When the gas-phase abstraction Rh(EtCp)(CO)2 + H → Rh(cyclo[C(CHCH3)CHCHCHCH])(CO)2 + H2 is calculated with transition-state theory with Eckart tunneling on r2SCAN-D4//ωB97X-D3(BJ) (remark: not checked against measurements), the log10 of the rate constant in cm³ molecule⁻¹ s⁻¹ (100 °C, high-pressure limit) is -10.2, the log10 of the rate constant in cm³ molecule⁻¹ s⁻¹ (200 °C, high-pressure limit) is -10.3, the log10 of the rate constant in cm³ molecule⁻¹ s⁻¹ (300 °C, high-pressure limit) is -10.4 and the log10 of the rate constant in cm³ molecule⁻¹ s⁻¹ (400 °C, high-pressure limit) is -10.4.